Calculated properties

| Formula | Space group | System | Theory | Remark | Substitution energy [eV] |
|---|---|---|---|---|---|
| Ga2PSb | I-42d | As substituting for P, 1 in 10 | hybrid DFT (HSE06) | doubtful: it includes the strain energy of another functional's geometry | 0.05 |